DFT results

Within vdW-DF3-opt2, MgPd2Pt in P4/mmm is found to have a ΔHf of -0.51 eV/atom. KRb3I8 in Cm was studied in DFT-r2SCAN, where its theoretical direct band gap equals 1.750 eV. Within DFT-r2SCAN, SnTi2Zr2Sb in I4mm is found to have a mass density of 6.920 g/cc, an average nearest-neighbor distance ⟨dNN⟩ of 2.865 Å, an a-axis lattice constant of 3.985 Å, a lattice parameter c of 15.68 Å and a ⟨d⟩ from the Sn site to its 9 NNs of 2.898 Å. Within DFT-PBEsol, YCaB4 in P6/mmm is found to have a ρ(300 K) of 26.5 uOhm cm.